{"compound": "V2Ni4Al3Ga3", "space_group": "I4/mmm", "method": "PET-OMat-S (machine-learned potential)", "shear modulus (Hill average) [GPa]": 59.57, "Young's modulus (Hill average) [GPa]": 157.9, "highest zone-centre vibration of the computed cell [cm⁻¹]": 322.2, "energy of mixing from VNi2Al3 and VNi2Ga3 in the P4/mmm structure [meV/atom]": -3.987, "Poisson's ratio (Hill average)": 0.325, "longitudinal speed of sound in a polycrystal [km/s]": 5.833}
{"compound": "AuSnAs", "space_group": "P3m1", "method": "rMS-RPBEl", "density of states within about 0.2 eV of the Fermi level [states/eV per atom]": 0.447}
{"compound": "cesium hexafluoroiodate(V) (CsIF6)", "space_group": "R-3m", "method": "HSE06", "mean electron mass [electron masses]": 2.18}
{"compound": "LaZnAl", "space_group": "C2/m", "method": "LAK", "remark": "doubtful: it includes the strain energy of another functional's geometry", "energy of formation [eV per atom]": -0.38}
{"compound": "NbCo2Cu", "space_group": "Fm-3m", "system": "(001) plane strained biaxially by +1.5%, remaining dimensions unchanged", "method": "LDA", "density of states within about 0.2 eV of the Fermi level [states/eV per atom]": 0.377, "mean Fermi velocity [10⁵ m/s]": 3.522, "energy relative to the unstrained cell [meV/atom]": 6.641, "mean in-plane stress, positive in tension [GPa]": 7.192}
{"compound": "Cs2SeSO5", "space_group": "P1", "method": "HSE06", "energy of formation [eV per atom]": -1.40}
{"compound": "ZrIrZnIn", "space_group": "F-43m", "system": "uniaxial [110] strain of +2%", "method": "r²SCAN", "remark": "without LO-TO splitting", "top optical phonon [cm⁻¹]": 201}
{"compound": "Rh3PtGa2", "space_group": "P2/m", "method": "LDA", "density of states within about 0.2 eV of the Fermi level [states/eV per atom]": 0.708}
{"compound": "La3Cd", "space_group": "Pm-3m", "method": "r²SCAN", "energy of formation [eV per atom]": -0.16}
{"compound": "BeZnSe2", "space_group": "P3m1", "system": "uniaxial [0001] strain of -4.5%", "method": "GGA-PBEsol", "energy relative to the unstrained cell [meV/atom]": 18.18, "uniaxial stress, positive in tension [GPa]": -6.498}
{"compound": "MgRuPb2O6", "space_group": "C2/m", "method": "r²SCAN", "net moment [μB per atom]": 0.20}
{"compound": "selenium dioxide (SeO2)", "space_group": "Fdd2", "method": "r²SCAN", "lowest optical phonon at the zone centre (negative if imaginary) [cm⁻¹]": -108.4}
{"compound": "Cu2Tl2Se3S", "space_group": "C2", "system": "pressure: 4 GPa", "method": "r²SCAN", "remark": "without LO-TO splitting", "top optical phonon [cm⁻¹]": 319}
{"compound": "NaTiSe2", "space_group": "I-4m2", "method": "LDA", "energy of formation [eV per atom]": -0.95}
{"compound": "RbLi2SeCl", "space_group": "I4mm", "method": "HSE06", "energy of formation [eV per atom]": -1.59}
{"compound": "Rb2PbAs2", "space_group": "Ibam", "method": "HSE06", "density [g/cm³]": 4.527, "mean distance to the nearest neighbour [Å]": 3.059, "lattice constant a [Å]": 7.590, "lattice constant b [Å]": 14.15, "lattice constant c [Å]": 7.211, "mean distance from Pb to its 4 nearest neighbours [Å]": 2.724}
{"compound": "La4Mg3Ga", "space_group": "R-3m", "system": "pressure: 2 GPa", "method": "WC", "density of states within about 0.2 eV of the Fermi level [states/eV per atom]": 1.011}
{"compound": "HfPt7", "space_group": "Fm-3m", "method": "GFN1-xTB (tight binding)", "lowest optical phonon at the zone centre (negative if imaginary) [cm⁻¹]": 58.06}
{"compound": "Y5Si2O12", "space_group": "C2/m", "method": "GGA-PBEsol", "bulk modulus [GPa]": 175}
{"compound": "Ge3Si5", "space_group": "R3m", "method": "MS-PBEl", "calculated smallest direct gap [eV]": 1.483}
{"compound": "Hf5S3Se5Te2", "space_group": "P3m1", "system": "+4.5% biaxial strain in the (0001) plane, other dimensions held", "method": "LDA", "density of states within about 0.4 eV of the Fermi level [states/eV per atom]": 0.207}
{"compound": "Zr2Si", "space_group": "I4/mcm", "system": "on the lattice of Zr2Ge", "observed": "unstrained Zr2Si (tetragonal, I4/mcm): band gap 0 eV (metallic, no gap)", "method": "HISS", "calculated band gap [eV]": 0.00}
{"compound": "FeIr2Mg3", "space_group": "P4/mmm", "method": "HSE06", "remark": "not the ground state", "energy of formation [eV per atom]": -0.22}
{"compound": "TiRu2RhAl2", "space_group": "Cmmm", "system": "+2.4% uniaxial strain along [010]", "method": "TM", "density of states within about 0.2 eV of the Fermi level [states/eV per atom]": 0.388}
{"compound": "Ag3Cd2BiO6", "space_group": "C2/m", "method": "MACE-MPA-0 (machine-learned potential)", "energy of formation [eV per atom]": -0.83}
{"compound": "MgB2GeO6", "space_group": "R-3", "system": "+4.5% equibiaxial strain in (11-20)", "method": "HISS+SOC", "calculated band gap [eV]": 7.16}
{"compound": "Ga2AlBSb4", "space_group": "P3m1", "system": "+2% equibiaxial strain in (0001)", "method": "HSE06", "density of states within about 0.2 eV of the Fermi level [states/eV per atom]": 0.028, "energy relative to the unstrained cell [meV/atom]": 8.532, "mean in-plane stress, positive in tension [GPa]": 2.533}
{"compound": "Nb2MoPt", "space_group": "Fm-3m", "method": "r²SCAN", "lowest optical phonon at the zone centre (negative if imaginary) [cm⁻¹]": 112.5}
{"compound": "WCu4Al", "space_group": "Cmmm", "method": "r²SCAN", "energy of formation [eV per atom]": 0.13}
{"compound": "NaLi3TiS4", "space_group": "P-43m", "method": "TASK", "mean electron mass [electron masses]": 2.65}
{"compound": "calcium metavanadate (CaV2O6)", "space_group": "C2/m", "method": "GGA-PBEsol", "elastic Debye temperature [K]": 398.8}
{"compound": "Tl3AsSe3", "space_group": "R3m", "system": "at 1.5 GPa", "observed": "Tl3AsSe3 (R3m) at ambient pressure: a = 9.8, c = 7.08 Å, density 7.83 g/cm³", "method": "HSE06", "lattice constant a [Å]": 9.879, "lattice constant c [Å]": 7.086, "density [g/cm³]": 7.694, "mean distance to the nearest neighbour [Å]": 2.712, "shortest distance from Tl to its first shell of neighbours [Å]": 3.148, "longest distance from Tl to its first shell of neighbours [Å]": 3.944}